compound & symmetry & theory & p-type doping limit above the valence-band top [eV] & n-type doping limit below the conduction-band bottom [eV] \\
\hline
TiSe2S & No. 11 & the study of doping limits (r²SCAN+rVV10, against HSE06's band edges) & -0.43 & -0.57 \\
Ga5SbAs4 & I-4 & the study of doping limits (r²SCAN+rVV10, against HSE06's band edges) & -0.83 & -0.19 \\